Simulation summary

[PBEsol+SOC] LiUN2(001) surface in I41/amd, no. 141, 8.3 Å thick (remark: doubtful): work function Φ = 2.1 eV
[optB86b-vdW] Fe2Ga3(0001) surface in P-3m1, no. 164, 19.5 Å thick: net spin moment = 0.8 μ_B/atom
[r²SCAN+SOC] BaSr2Zn(110) surface in P4/mmm, no. 123, 11.2 Å thick (remark: doubtful: it includes the strain energy of another functional's geometry): surface energy γ = 0.4 J/m^2
[DFT (r2SCAN)] MnCu3Te4 in P-43m, no. 215: net spin moment = 0.4 μ_B/atom
[EAM (force field)] Pt2Ni3Cu5 in P-6m2, no. 187: bulk modulus K = 144 GPa
[DFT (PBEsol)] Ba2TiSnO6 in Pmm2, no. 25, S-on-O substitution (site 1 of 5), 1 in every 24 substituted: calculated width of the largest electronic gap close to EF = 1.552 eV, calculated electronic gap between occupied and empty levels = 1.552 eV
[vdW-DF2] NiAu2Sb6 in P-31m (remark: doubtful: it includes the strain energy of another functional's geometry): ΔHf = 0.1 eV atom⁻¹
[hybrid DFT (HSE06)] MgHg2S3(010) surface in Imm2, no. 44, 6.1 Å thick: valence band maximum below the vacuum level = 6.5 eV
[DFT (PBEsol)] La2Cu3Si in P63/mmc, no. 194, neutral vacant Si site, calculated in a cell of 36 atoms: electronic density of states near the Fermi level (within about 0.4 eV) = 0.488 states/eV per atom
[HSEsol] ordered W0.2Mo0.8Se2 in Cm, no. 8, 2D sheet, 1-layer slab: electron affinity χ = 3.8 eV
[DFT-LDA] ScZr2P(010) surface in Cmcm, no. 63, 10.4 Å thick: electronic density of states near the Fermi level (within about 0.2 eV) = 1.227 states/eV per atom
[TASK] CaGa2SiN4 in I-42m, (100) surface, 9.8 Å film: electron affinity χ = 3.7 eV
[hybrid DFT (HSE06)] Y2ScN3 in Cmc21, no. 36: calculated width of the largest electronic gap close to EF = 1.896 eV, calculated electronic gap between occupied and empty levels = 1.896 eV
[HISS] Ba2ZnAsSb(010) surface in P21/m, no. 11, 11.5 Å thick: valence band maximum below the vacuum level = 4.0 eV
[HLE17] Pd2Pt8Ag in C2/m, no. 12: electronic density of states near the Fermi level (within about 0.4 eV) = 1.362 states/eV per atom
[DFT (r2SCAN)] ordered Cd0.125Zn0.875S0.75Se0.25 in P1, no. 1, neutral vacant Zn site (site 7 of 7), calculated in a cell of 32 atoms: mean radial shift ⟨Δr⟩ of the defect's first neighbours (negative if inward) = -0.025 Å, largest displacement of a host atom = 0.146 Å
[DFT-LDA] U2SbN2(101) surface in I4/mmm, no. 139, 7.3 Å thick: surface energy γ = 1.6 J/m^2
[r²SCAN+D3(BJ)-ATM] KScTi2O6 in C2/c, no. 15: ΔHf = -3.2 eV atom⁻¹
[hybrid DFT (HSE06)] Mn2VS4 in C2/m, (110) surface, 9.2 Å film: work function Φ = 5.6 eV
[DFT (r2SCAN)] Au2Bi3 in P63/mmc, neutral H interstitial, 30-atom cell, Au-rich: defect formation enthalpy ΔHf = 0.8 eV
[DFT (r2SCAN)] Mo4BSi(101) surface in P4/mcc, no. 124, 3.7 Å thick: electronic density of states near the Fermi level (within about 0.2 eV) = 0.552 states/eV per atom
[DFT (r2SCAN)] AgTl2I3 in R-3, no. 148, Cl-on-I substitution (1-fold site), 1 in every 18 substituted: energy of substitution = -0.4 eV
[DFT (PBEsol)] KAu3Sn3(100) surface in Pmmn, no. 59, 9.3 Å thick: surface energy γ = 0.6 J/m^2
[DFT (PBEsol)] MgHf4S8 in C2/m, no. 12, neutral Mg-on-Hf antisite (site 1 of 2), calculated in a cell of 26 atoms: electronic density of states near the Fermi level (within about 0.4 eV) = 0.262 states/eV per atom
[vdW-DF2] CoAgCu3 in R3m, no. 160, neutral vacant Cu site (next to 3 Ag and 9 Cu), calculated in a cell of 35 atoms: electronic density of states near the Fermi level (within about 0.4 eV) = 0.604 states/eV per atom, near-EF spin polarization = -47.47 %, net spin magnetic moment per cell = 9.948 μB, maximum spin magnetic moment on a single atom = 1.502 μB
[DFT (PBEsol)] MoCr, (110) surface slab, around 10 angstroms thick, outermost chromium swapped out for tungsten: work function Φ = 5.0 eV
[PET-MAD-S 1.6 (machine-learned potential)] RuRhPt2Al4 in P4mm: V/N = 14 Å3/atom
[hybrid DFT (HSE06)] Co2Ag3Cu3 in C2/m, no. 12: calculated Eg = 0.0 eV
[hybrid DFT (HSE06)] WAl5 in P6322: electronic density of states near the Fermi level (within about 0.4 eV) = 0.146 states/eV per atom
[hybrid DFT (HSE06)] In5NP2As2 in Cm, (010) surface, 4.1 Å film: calculated Eg = 2.4 eV
[DFT (PBEsol)] Pb3CdSeTe3 in Amm2: bulk modulus K = 42 GPa
[DFT (r2SCAN)] PdAg4Sn in C2/m: calculated Eg = 0.0 eV